DFT results

Within r²SCAN, rhombohedral GeCrTe3 [R-3, rhombohedral] (remark: doubtful: the gap is so narrow that the bands may be inverted) is found to have a m_e* of 0.74 m_0.
cubic ordered Na2Mo0.5W0.5O4 [F-43m, cubic] was studied in optB88-vdW (remark: doubtful), where its m_e* equals 7.00 m_0.
Within GGA-PBE, monoclinic ordered MgSn0.5Si0.5N2 [P21, monoclinic] is found to have a m_e* of 0.27 m_0.
AlB5P5N [P31m] was studied in GGA-PBE, where its m_e* equals 0.34 m_0.